Simulation summary

We ran DFT-HSE06 on TbNbO4 [C2/m] (remark: 4f levels left out) and found that its calculated bandgap energy is 4.9 eV.
We ran r2SCAN+rVV10 on trigonal Li3(TeO3)(OH) [P-3m1, trigonal] and found that its total magnetic moment per atom is 0.0 μB/atom.
When monoclinic GdAgCuI5 [P21, monoclinic] is calculated with DFT-r2SCAN, the density ρ is 5.41 g/cm^3, the decomposition energy ΔEd (compound minus competing phases) is 37 meV/atom and the cohesive energy per atom is 3.04 eV per atom.
When monoclinic Mg2In2Se5 [C2, monoclinic] is calculated with DD-r2SCANH with spin-orbit coupling, the calculated bandgap energy is 2.8 eV.